Calculated properties

| crystal | symmetry | system | method | remark | volume [Å³ per atom] |
|---|---|---|---|---|---|
| GeSn4 | R-3m | +2.4% uniaxial strain along [010] | DFT-PBEsol | - | 33 |
| ordered Si$_{0.875}$Ge$_{0.125}$ | P$\bar{4}$3m | +1.2% (001) biaxial strain | Tersoff (force field) | - | 21 |
| Al$_{3}$Ga$_{3}$N$_{5}$P | P3m1 | - | PET-OMat-S (machine-learned potential) | - | 12 |
| Sn$_{2}$Mg$_{2}$GeO$_{8}$ | C2/m | - | MACE-MPA-0 (machine-learned potential) | - | 13 |
| ordered GaAs$_{0.75}$P$_{0.25}$ | P$\bar{4}$3m | - | CHGNet 0.3.0 (machine-learned potential) | - | 23 |
| Zr$_{2}$Hf$_{2}$C$_{3}$As | R$\bar{3}$m | - | DFT-PBEsol | - | 14 |
| VReS2Se2 | P3m1 | at 1.5 GPa | PBE+D3(BJ) | - | 17 |
| MnCl$_{2}$ | Fm$\bar{3}$m | - | DFT (LDA) | not the ground state | 20 |